First-principles data

hybrid DFT (HSE06) predicts that SbOF (space group Pbca) has a computed smallest direct gap of 4.37 eV, a computed band gap with SOC of 4.34 eV and a computed spin-orbit-corrected direct band-gap energy of 4.34 eV. hybrid DFT (HSE06) predicts that Ca2AgRh3O8 (space group R3m) has a computed smallest direct gap of 0.84 eV. hybrid DFT (HSE06) predicts that BaSnV₂O₈ (space group C2/m, monoclinic) has a computed smallest direct gap of 5.12 eV, a computed band gap with SOC of 4.84 eV and a computed spin-orbit-corrected direct band-gap energy of 5.12 eV. DFT (r2SCAN) gives Sr₂InReN₄ (space group P-1, triclinic) a computed smallest direct gap of 1.95 eV and a computed band gap with SOC of 1.63 eV.